Simulation summary

layered hexagonal (held flat) GaN with Lu on 8.33% of the cation sites, clamped to the wurtzite phase's (0001) plane at +3% biaxial strain, one quasi-random Ga44Lu4N48 cell
functional: DFT (r2SCAN)
remark: not checked against measurements
energy relative to the wurtzite film: 378.1 meV per formula unit